DFT results

[GGA-PBE] orthorhombic AlGa₃N₄ (Cmmm), in the unit cell of Sc₃AlN₄: lowest optical phonon at the zone centre (negative if imaginary) = -205.4 cm⁻¹